First-principles data

crystal; symmetry; method; result
Rb₂Se₂; P-62m; DFT-r2SCAN; "area-averaged γ of the equilibrium crystal shape (ECS) 0.22 J/m^2; area fraction of the dominant facet family in the Wulff shape 52 %; particle flatness (Wulff model) 1; elongation of the equilibrium crystal habit 1.06; Wulff shape sphericity Ψ 0.933; formation energy at a particle size of 5 nm -1.039 eV/atom"
Sr2Pt3O8; C2/m; DFT-r2SCAN; "area-averaged γ of the equilibrium crystal shape (ECS) 1.13 J/m^2; area fraction of the dominant facet family in the Wulff shape 25 %; particle flatness (Wulff model) 1.39; elongation of the equilibrium crystal habit 1.12; Wulff shape sphericity Ψ 0.91; formation energy at a particle size of 5 nm -1.363 eV/atom"
La₂Pt₆Al; R-3m; DFT-r2SCAN; "area-averaged γ of the equilibrium crystal shape (ECS) 1.417 J/m^2; area fraction of the dominant facet family in the Wulff shape 27 %; particle flatness (Wulff model) 1; elongation of the equilibrium crystal habit 1.04; Wulff shape sphericity Ψ 0.97; formation energy at a particle size of 5 nm -0.848 eV/atom"
Y₃In; P6₃/mmc; DFT-PBEsol; "area-averaged γ of the equilibrium crystal shape (ECS) 1.093 J/m^2; area fraction of the dominant facet family in the Wulff shape 44 %; particle flatness (Wulff model) 1; elongation of the equilibrium crystal habit 1.02; Wulff shape sphericity Ψ 0.96; formation energy at a particle size of 5 nm -0.074 eV/atom"
Sc₅Ga₂Sb; Cmcm; DFT-r2SCAN; "area-averaged γ of the equilibrium crystal shape (ECS) 1.32 J/m^2; area fraction of the dominant facet family in the Wulff shape 21 %; particle flatness (Wulff model) 1.096; elongation of the equilibrium crystal habit 1.04; Wulff shape sphericity Ψ 0.96; formation energy at a particle size of 5 nm -0.533 eV/atom"
BiSc₄Te₃; P6₃/mmc; DFT-r2SCAN; "area-averaged γ of the equilibrium crystal shape (ECS) 0.69 J/m^2; area fraction of the dominant facet family in the Wulff shape 43 %; particle flatness (Wulff model) 1; elongation of the equilibrium crystal habit 1.25; Wulff shape sphericity Ψ 0.93; formation energy at a particle size of 5 nm -1.078 eV/atom"
Ti3NiZn2; P4/mmm; DFT-r2SCAN; "area-averaged γ of the equilibrium crystal shape (ECS) 1.89 J/m^2; area fraction of the dominant facet family in the Wulff shape 39.9 %; particle flatness (Wulff model) 1.08; elongation of the equilibrium crystal habit 1; Wulff shape sphericity Ψ 0.96; formation energy at a particle size of 5 nm -0.051 eV/atom"
ZnRuO₄; Cmmm; DFT-r2SCAN; "area-averaged γ of the equilibrium crystal shape (ECS) 0.72 J/m^2; area fraction of the dominant facet family in the Wulff shape 58.1 %; particle flatness (Wulff model) 1.11; elongation of the equilibrium crystal habit 1.11; Wulff shape sphericity Ψ 0.91; formation energy at a particle size of 5 nm -1.030 eV/atom"
B19 WIr; -; DFT-PBEsol; "area-averaged γ of the equilibrium crystal shape (ECS) 3.25 J/m^2; area fraction of the dominant facet family in the Wulff shape 23 %; particle flatness (Wulff model) 1.06; elongation of the equilibrium crystal habit 1.02; Wulff shape sphericity Ψ 0.94; formation energy at a particle size of 5 nm 0.064 eV/atom"
K₂CuP₄O₁₂; P2₁/c; DFT-r2SCAN; "area-averaged γ of the equilibrium crystal shape (ECS) 0.26 J/m^2; area fraction of the dominant facet family in the Wulff shape 59 %; particle flatness (Wulff model) 2.59; elongation of the equilibrium crystal habit 1.21; Wulff shape sphericity Ψ 0.72; formation energy at a particle size of 5 nm -2.159 eV/atom"
ScTi₂Pb; Cmcm; DFT-PBEsol; "area-averaged γ of the equilibrium crystal shape (ECS) 1.27 J/m^2; area fraction of the dominant facet family in the Wulff shape 43 %; particle flatness (Wulff model) 1.77; elongation of the equilibrium crystal habit 1; Wulff shape sphericity Ψ 0.86; formation energy at a particle size of 5 nm -0.056 eV/atom"
SrNiIn4; Cmcm; DFT-r2SCAN; "area-averaged γ of the equilibrium crystal shape (ECS) 0.79 J/m^2; area fraction of the dominant facet family in the Wulff shape 35 %; particle flatness (Wulff model) 1.03; elongation of the equilibrium crystal habit 1; Wulff shape sphericity Ψ 0.95; formation energy at a particle size of 5 nm -0.249 eV/atom"
ScRhZn; Pnma; DFT-r2SCAN; "area-averaged γ of the equilibrium crystal shape (ECS) 1.41 J/m^2; area fraction of the dominant facet family in the Wulff shape 28 %; particle flatness (Wulff model) 1.016; elongation of the equilibrium crystal habit 1.03; Wulff shape sphericity Ψ 0.95; formation energy at a particle size of 5 nm -0.550 eV/atom"
InRuO₄; P2/c; DFT-r2SCAN; "area-averaged γ of the equilibrium crystal shape (ECS) 1.19 J/m^2; area fraction of the dominant facet family in the Wulff shape 36 %; particle flatness (Wulff model) 1.01; elongation of the equilibrium crystal habit 1.44; Wulff shape sphericity Ψ 0.91; formation energy at a particle size of 5 nm -1.260 eV/atom"
Fe₄BeSi₂B; I4/mcm; DFT-r2SCAN; "area-averaged γ of the equilibrium crystal shape (ECS) 1.94 J/m^2; particle flatness (Wulff model) 1.04; elongation of the equilibrium crystal habit 1; Wulff shape sphericity Ψ 0.97; formation energy at a particle size of 5 nm 0.004 eV/atom"
KPd₂P₄; I4/mmm; DFT-r2SCAN; "area-averaged γ of the equilibrium crystal shape (ECS) 0.49 J/m^2; area fraction of the dominant facet family in the Wulff shape 53 %; particle flatness (Wulff model) 1.023; elongation of the equilibrium crystal habit 1; Wulff shape sphericity Ψ 0.95; formation energy at a particle size of 5 nm -0.405 eV/atom"
RhO2; P42/mnm; DFT-PBEsol; "area-averaged γ of the equilibrium crystal shape (ECS) 1.58 J/m^2; area fraction of the dominant facet family in the Wulff shape 46 %; particle flatness (Wulff model) 1; elongation of the equilibrium crystal habit 1.11; Wulff shape sphericity Ψ 0.91; formation energy at a particle size of 5 nm -0.763 eV/atom"
FeCo6; R-3m; DFT-r2SCAN; "area-averaged γ of the equilibrium crystal shape (ECS) 2.57 J/m^2; particle flatness (Wulff model) 1; elongation of the equilibrium crystal habit 1; Wulff shape sphericity Ψ 0.96; formation energy at a particle size of 5 nm 0.170 eV/atom"
Sc4BiS2; Pnma; r2SCAN+rVV10; "area-averaged γ of the equilibrium crystal shape (ECS) 1.05 J/m^2; area fraction of the dominant facet family in the Wulff shape 32 %; particle flatness (Wulff model) 1.127; elongation of the equilibrium crystal habit 1.03; Wulff shape sphericity Ψ 0.93; formation energy at a particle size of 5 nm -1.306 eV/atom"
MnNi₂; Immm; DFT-r2SCAN; "area-averaged γ of the equilibrium crystal shape (ECS) 2.10 J/m^2; particle flatness (Wulff model) 1.06; elongation of the equilibrium crystal habit 1.027; Wulff shape sphericity Ψ 0.94; formation energy at a particle size of 5 nm 0.063 eV/atom"
FeCo7; Fm-3m; DFT-r2SCAN; "area-averaged γ of the equilibrium crystal shape (ECS) 2.58 J/m^2; area fraction of the dominant facet family in the Wulff shape 36 %; particle flatness (Wulff model) 1; elongation of the equilibrium crystal habit 1; Wulff shape sphericity Ψ 0.97; formation energy at a particle size of 5 nm 0.207 eV/atom"
Hf₂TiN₂; R-3m; DFT-r2SCAN; "area-averaged γ of the equilibrium crystal shape (ECS) 1.641 J/m^2; area fraction of the dominant facet family in the Wulff shape 97 %; particle flatness (Wulff model) 1; elongation of the equilibrium crystal habit 1.14; Wulff shape sphericity Ψ 0.82; formation energy at a particle size of 5 nm -1.370 eV/atom"
CaNi₃Ga₂; P6/mmm; r2SCAN+rVV10; "area-averaged γ of the equilibrium crystal shape (ECS) 1.774 J/m^2; particle flatness (Wulff model) 1; elongation of the equilibrium crystal habit 1.06; Wulff shape sphericity Ψ 0.97; formation energy at a particle size of 5 nm -0.247 eV/atom"
ZrTi2Ge; P42/n; DFT-r2SCAN; "area-averaged γ of the equilibrium crystal shape (ECS) 1.827 J/m^2; area fraction of the dominant facet family in the Wulff shape 24 %; particle flatness (Wulff model) 1; elongation of the equilibrium crystal habit 1.04; Wulff shape sphericity Ψ 0.97; formation energy at a particle size of 5 nm -0.244 eV/atom"